Simulation summary

crystal, space group, case, functional, remark, E(ε) − E(0) [meV per atom], "σ (uniaxial, tension positive) [GPa]"
WMoO4, P-6m2, uniaxial [1-100] strain of +0.5%, PBE+D3(BJ), -, 0.352, 2.202
ZrTi3Mo4Si8, C2, uniaxial [100] strain of -0.75%, MACE-MPA-0 (machine-learned potential), doubtful: it relaxed to a cell whose proportions differ from the given one's by over 8%, 0.195, -0.507